| Formula | Symmetry | Method | Net magnetic moment [μB/atom] |
|---|---|---|---|
| CsNbWO6 | Cc | r2SCAN meta-GGA | 0.00 |
| double perovskite cesium silver indium bromide | - | r²SCAN+rVV10 | 0.00 |
| ThZnSi | P63/mmc | r2SCAN meta-GGA | 0.00 |
| Sc3Cd4 | R-3 | r2SCAN meta-GGA | 0.00 |
| LiBeBN2 | Pmma | r²SCAN+rVV10 | 0.00 |
| TlBa4S5 | I4/m | r2SCAN meta-GGA | 0.00 |
| γ-sodium molybdate | - | r2SCAN meta-GGA | 0.00 |
| K2NiF4-type Ba2ZrS4 | - | r2SCAN meta-GGA | 0.00 |
| molybdenum diphosphide (MoP2) | C2/m | r²SCAN+rVV10 | 0.00 |
| BiSb | Fm-3m | DFT (PBEsol) | 0.00 |
| SrAg2Bi2 | P4/nmm | DFT (PBE) | 0.00 |
| half-Heusler ZrPdBi | - | DFT (PBE) | 0.00 |
| ordered In0.5Ga0.5Br2 | Pnna | r²SCAN+rVV10 | 0.00 |
| Li3IrAl2 | R3m | r2SCAN meta-GGA | 0.00 |
| PbSnS2 | Pmc2_1 | r2SCAN meta-GGA | 0.00 |
| Ti2NbN3 | P-3m1 | r2SCAN meta-GGA | 0.00 |
| tin sesquioxide (Sn2O3) | R3m | r2SCAN meta-GGA | 0.00 |
| LiYCu2As2 | P-3m1 | r2SCAN meta-GGA | 0.00 |
| K4B3N3 | P321 | r2SCAN meta-GGA | 0.00 |
| CsPO2S | P-1 | r²SCAN+rVV10 | 0.00 |
| La3MgSb2 | P-4m2 | r2SCAN meta-GGA | 0.27 |
| TaO(AsO4) | Pnma | r2SCAN meta-GGA | 0.00 |
| SbSeCl | Pnma | r²SCAN+rVV10 | 0.00 |
| Ti2InH2 | I4/mmm | r2SCAN meta-GGA | 0.00 |